Computed values

Formula; System; Theory; Remark; Result
substrate-free HfO2 film with a thickness of 8 cation layers, cut parallel to the (110) plane of the polar Pca21 crystal; polar axis c, at +1.5% biaxial strain, bare; HSE06 on r²SCAN+rVV10 geometries; "not checked against measurements; the k-mesh can miss a band edge"; electron affinity E_vac − EC (bulk EC, avg. of both faces) 0.81 eV
slab model of the monoclinic Hf0.5Zr0.5O2 (-101) surface (P21/c, free-standing, 8 cation layers); Hf and Zr in alternate planes, with 1 NH3 taken up on each face per 35 Å² cell; one-shot HSE06 on r²SCAN+rVV10 orbitals and geometries; "not checked against measurements; the lowest empty level may be a vacuum state; sensitive to the arrangement of H; the k-mesh can miss a band edge"; "electron affinity E_vac − EC (avg. of both sides) 0.65 eV; calculated electronic band gap (counting any surface states) 4.5 eV"